First-principles data

PET-MAD, in a cluster expansion on structures that the potential relaxed and DFT didn't gives stannite Cu2CdSnSe4 (I-42m) (pair: Cd Cu) a disordering temperature by a learned potential's cluster expansion of 550 K, a temperature of full disorder by a learned potential's cluster expansion of 1940 K, a share of antisites at 1000 K by a learned potential's cluster expansion of 50.5 % and an ordering energy by a learned potential's cluster expansion of 14 meV per atom. r2SCAN+rVV10 gives Hg2Mg2Te3Se (C2, monoclinic) a net moment of 0.00 μB per atom. r2SCAN gives TcZr2 (Cmcm, orthorhombic) a shear modulus of 59 GPa and a Young's modulus of 154 GPa. PBEsol predicts that Zr3N2 (R-3c, rhombohedral) has a shear modulus of 126 GPa and a Young's modulus of 316 GPa.